## Pt3Sc2Si2 [Pbam]
HSE06 with spin–orbit coupling results
intrinsic a-axis conductivity per unit relaxation time (σa/τ) at T = 300 K: 23 ×10¹⁸ per Ω m s
intrinsic a-axis conductivity per unit relaxation time (σa/τ) at T = 600 K: 24 ×10¹⁸ per Ω m s
intrinsic a-axis conductivity per unit relaxation time (σa/τ) at T = 900 K: 25 ×10¹⁸ per Ω m s
conductivity-to-relaxation-time ratio (undoped, b direction, 300 K): 49 ×10¹⁸ per Ω m s
conductivity-to-relaxation-time ratio (undoped, b direction, 600 K): 51 ×10¹⁸ per Ω m s
conductivity-to-relaxation-time ratio (undoped, b direction, 900 K): 53 ×10¹⁸ per Ω m s

## As4BeSn2Zn [I-4]
HSE06 with spin–orbit coupling results
intrinsic a-axis conductivity per unit relaxation time (σa/τ) at T = 600 K: 8.1e-05 ×10¹⁸ per Ω m s
intrinsic a-axis conductivity per unit relaxation time (σa/τ) at T = 900 K: 0.0066 ×10¹⁸ per Ω m s
intrinsic c-axis conductivity normalised by the relaxation time τ at 600 K: 5.5e-05 ×10¹⁸ per Ω m s
intrinsic c-axis conductivity normalised by the relaxation time τ at 900 K: 0.0042 ×10¹⁸ per Ω m s

## AgAlHg2Te4 [I-42m]
r2SCAN with spin–orbit coupling results
remark: The undoped crystal's own electrons and holes change the coefficient by 10 μV/K or more up to 10¹⁸ per cm³ at 600 K and up to 10¹⁹ at 900 K, and the second set's often at heavier doping and lower temperature too. Those values, of which some even have their sign reversed, hang on the gap, and on giving electrons and holes the same relaxation time. r2SCAN usually makes a gap too narrow. HSE06 gives these bands a gap of 0.74 eV
intrinsic a-axis conductivity per unit relaxation time (σa/τ) at T = 300 K: 0.0014 ×10¹⁸ per Ω m s
intrinsic a-axis conductivity per unit relaxation time (σa/τ) at T = 600 K: 0.11 ×10¹⁸ per Ω m s
intrinsic a-axis conductivity per unit relaxation time (σa/τ) at T = 900 K: 0.54 ×10¹⁸ per Ω m s
intrinsic c-axis conductivity normalised by the relaxation time τ at 300 K: 0.0013 ×10¹⁸ per Ω m s
intrinsic c-axis conductivity normalised by the relaxation time τ at 600 K: 0.099 ×10¹⁸ per Ω m s
intrinsic c-axis conductivity normalised by the relaxation time τ at 900 K: 0.50 ×10¹⁸ per Ω m s

## ordered CdTe0.75Se0.25 [Pmm2]
r2SCAN with spin–orbit coupling results
remark: The undoped crystal's own electrons and holes change the coefficient by 10 μV/K or more up to 10¹⁸ per cm³ at 900 K, and the second set's often at heavier doping and lower temperature too. Those values hang on the gap, and on giving electrons and holes the same relaxation time. r2SCAN usually makes a gap too narrow. HSE06 gives these bands a gap of 1.16 eV
intrinsic a-axis conductivity per unit relaxation time (σa/τ) at T = 600 K: 0.0011 ×10¹⁸ per Ω m s
intrinsic a-axis conductivity per unit relaxation time (σa/τ) at T = 900 K: 0.030 ×10¹⁸ per Ω m s
conductivity-to-relaxation-time ratio (undoped, b direction, 600 K): 0.00099 ×10¹⁸ per Ω m s
conductivity-to-relaxation-time ratio (undoped, b direction, 900 K): 0.027 ×10¹⁸ per Ω m s
intrinsic c-axis conductivity normalised by the relaxation time τ at 600 K: 0.0010 ×10¹⁸ per Ω m s
intrinsic c-axis conductivity normalised by the relaxation time τ at 900 K: 0.028 ×10¹⁸ per Ω m s

## As3Ge2PZn2 [C2]
r2SCAN with spin–orbit coupling results
remark: The undoped crystal's own electrons and holes change the coefficient by 10 μV/K or more up to 10¹⁸ per cm³ at 900 K, and the second set's often at heavier doping and lower temperature too. Those values hang on the gap, and on giving electrons and holes the same relaxation time. r2SCAN usually makes a gap too narrow. HSE06 gives these bands a gap of 1.30 eV
600 K conductivity-to-relaxation-time ratio (undoped): 0.00076 ×10¹⁸ per Ω m s
900 K conductivity-to-relaxation-time ratio (undoped): 0.030 ×10¹⁸ per Ω m s

## wurtzite zinc oxide
r2SCAN with spin–orbit coupling results
remark: The undoped crystal's own electrons and holes change the coefficient by 10 μV/K or more up to 10¹⁸ per cm³ at 900 K, and the second set's often at heavier doping and lower temperature too. Those values hang on the gap, and on giving electrons and holes the same relaxation time. r2SCAN usually makes a gap too narrow. HSE06 gives these bands a gap of 2.52 eV
intrinsic a-axis conductivity per unit relaxation time (σa/τ) at T = 900 K: 0.0046 ×10¹⁸ per Ω m s
intrinsic c-axis conductivity normalised by the relaxation time τ at 900 K: 0.0046 ×10¹⁸ per Ω m s

## AsCuSr [P6_3/mmc]
HSE06 with spin–orbit coupling results
intrinsic a-axis conductivity per unit relaxation time (σa/τ) at T = 300 K: 0.00034 ×10¹⁸ per Ω m s
intrinsic a-axis conductivity per unit relaxation time (σa/τ) at T = 600 K: 0.095 ×10¹⁸ per Ω m s
intrinsic a-axis conductivity per unit relaxation time (σa/τ) at T = 900 K: 0.82 ×10¹⁸ per Ω m s
intrinsic c-axis conductivity normalised by the relaxation time τ at 300 K: 6e-05 ×10¹⁸ per Ω m s
intrinsic c-axis conductivity normalised by the relaxation time τ at 600 K: 0.021 ×10¹⁸ per Ω m s
intrinsic c-axis conductivity normalised by the relaxation time τ at 900 K: 0.19 ×10¹⁸ per Ω m s

## Cd3Te2S [P3m1]
HSE06 with spin–orbit coupling results
intrinsic a-axis conductivity per unit relaxation time (σa/τ) at T = 600 K: 0.0033 ×10¹⁸ per Ω m s
intrinsic a-axis conductivity per unit relaxation time (σa/τ) at T = 900 K: 0.054 ×10¹⁸ per Ω m s
intrinsic c-axis conductivity normalised by the relaxation time τ at 600 K: 0.0023 ×10¹⁸ per Ω m s
intrinsic c-axis conductivity normalised by the relaxation time τ at 900 K: 0.040 ×10¹⁸ per Ω m s

## SrAg2Ge2 [I4/mmm]
r2SCAN with spin–orbit coupling results
remark: The undoped crystal's own electrons and holes change the coefficient by 10 μV/K or more up to 10²⁰ per cm³ at 300 K, up to 10²¹ at 600 K and up to 10²¹ at 900 K, and the second set's often at heavier doping and lower temperature too. Those values hang on the overlap, and on giving electrons and holes the same relaxation time. r2SCAN can close a real gap
intrinsic a-axis conductivity per unit relaxation time (σa/τ) at T = 300 K: 480 ×10¹⁸ per Ω m s
intrinsic a-axis conductivity per unit relaxation time (σa/τ) at T = 600 K: 480 ×10¹⁸ per Ω m s
intrinsic a-axis conductivity per unit relaxation time (σa/τ) at T = 900 K: 480 ×10¹⁸ per Ω m s
intrinsic c-axis conductivity normalised by the relaxation time τ at 300 K: 790 ×10¹⁸ per Ω m s
intrinsic c-axis conductivity normalised by the relaxation time τ at 600 K: 790 ×10¹⁸ per Ω m s
intrinsic c-axis conductivity normalised by the relaxation time τ at 900 K: 790 ×10¹⁸ per Ω m s

## IrSi3P3 [P21]
r2SCAN with spin–orbit coupling results
intrinsic conductivity normalised by the scattering time τ along the axis of highest σ at 900 K: 0.0012 ×10¹⁸ per Ω m s
second-largest eigenvalue of the σ/τ tensor at zero doping and 900 K: 0.00052 ×10¹⁸ per Ω m s
electrical conductivity divided by relaxation time (undoped, third-best conducting axis, 900 K): 0.00024 ×10¹⁸ per Ω m s

## As3Ca5F [I4/mcm]
HSE06 with spin–orbit coupling results
intrinsic a-axis conductivity per unit relaxation time (σa/τ) at T = 900 K: 0.00079 ×10¹⁸ per Ω m s
intrinsic c-axis conductivity normalised by the relaxation time τ at 900 K: 0.00043 ×10¹⁸ per Ω m s

## Na2CS3 [C2/c]
r2SCAN with spin–orbit coupling results
intrinsic conductivity normalised by the scattering time τ along the axis of highest σ at 900 K: 0.0025 ×10¹⁸ per Ω m s
second-largest eigenvalue of the σ/τ tensor at zero doping and 900 K: 0.0018 ×10¹⁸ per Ω m s
electrical conductivity divided by relaxation time (undoped, third-best conducting axis, 900 K): 0.00050 ×10¹⁸ per Ω m s